First-principles data

DFT-r2SCAN run on K3Ag (space group Fm-3m) finished: average interband dielectric loss factor ε″ over the 800–2500 nm band = 22
DFT-r2SCAN run on MgZn2Ga3 (space group R-3m) finished: magnitude of the Ga quadrupole coupling constant = 14.2 MHz, frequency of the uppermost Ga NQR line = 7.47 MHz
r²SCAN+rVV10 run on HoAl3Cl12 (space group P3112) finished: volume = 29.4 Å³/atom
r²SCAN+U+rVV10 run on RbMgMnCl6 (space group C2) finished: me* (DOS) = 6.8 m0, effective density of states for electrons at T = 300 K = 4.5e+20 cm^-3, gap to the next-higher conduction band in the same spin channel = 4.99 eV, energy separation to the opposite-spin conduction band minimum = 2.63 eV, hole mass = 11 m0, hole DOS mass mdh = 7.5 m0